Calculations on tetragonal Au<sub>2</sub>AgCuBa<sub>4</sub>O<sub>8</sub> (I4/mmm, tetragonal) with BLYP (remark: doubtful: it includes the strain energy of another functional's geometry) yield an enthalpy of formation of -1.7 eV per atom.